{"compound": "MoSeTe", "system": "atomically thin sheet", "method": "PBE+D3(BJ)", "remark": "doubtful", "ionization potential (IP) [eV]": 5.47}
{"compound": "CoZnOSe", "space_group": "P3m1", "method": "DFT-PBEsol", "spin polarization near EF [%]": -77.67, "largest on-site spin moment [Bohr magnetons]": 2.338}
{"compound": "Fe2CuNi", "space_group": "P4/mmm", "method": "MACE-MPA-0 (machine-learned potential)", "atomic volume [A^3/atom]": 11.7}
{"compound": "OsAsP", "space_group": "P21212", "system": "2/2 superlattice", "method": "DFT-PBEsol", "ΔEf [eV atom⁻¹]": -0.38}
{"compound": "CdSiN2", "space_group": "P3m1", "method": "DFT-PBEsol", "atomic volume [A^3/atom]": 12.0}
{"compound": "LaYAl2O6", "space_group": "R32", "system": "1/1 superlattice", "method": "DFT (r2SCAN)", "electron effective mass m* [m₀]": 1.64}
{"compound": "tin disulfide (SnS2)", "system": "atomically thin sheet, 2L, θ = 180°, S atop S", "method": "DFT (LDA)", "EA [eV]": 5.64}
{"compound": "PbSiSnGe", "space_group": "Pm", "system": "2 + 2 superlattice", "method": "DFT-PBEsol", "average distance from Ge to its 4 nearest neighbors [Å]": 2.587, "average distance from Sn to its 4 nearest neighbors [Å]": 2.751}